Calculated properties

Formula  Space group  System  Functional  Result
Pb2CdSn3Se6  C2/m  -  DFT-r2SCAN  length of lattice vector a 18.59 Å; b 4.289 Å; c lattice constant 8.577 Å; volumetric mass density 6.779 g cm⁻³; mean distance to the closest neighbouring atom 2.868 Å; angle between the a and c axes of the conventional cell 103.6 deg
lithium cadmium tin sulfide Li2CdSnS4  I-42m  +1.5% isotropic strain within the (001) plane  DFT-r2SCAN  length of lattice vector a 5.748 Å; c lattice constant 11.08 Å; volumetric mass density 3.386 g cm⁻³; mean distance to the closest neighbouring atom 2.437 Å; minimum first-shell distance around Li 2.431 Å; longest Li bond length in the first coordination shell 2.431 Å
cesium silver gold telluride Cs2AgAuTe2  P-6m2  +1% axial strain in the [0001] direction  DFT-r2SCAN  length of lattice vector a 4.792 Å; c lattice constant 11.36 Å; volumetric mass density 6.074 g cm⁻³; mean distance to the closest neighbouring atom 3.165 Å; minimum first-shell distance around Te 2.766 Å; longest Te bond length in the first coordination shell 2.766 Å
Mg-Ni-Cu compound Mg2NiCu3  R-3m  -  DFT-r2SCAN  length of lattice vector a 4.853 Å; c lattice constant 12.09 Å; volumetric mass density 6.017 g cm⁻³; mean distance to the closest neighbouring atom 2.570 Å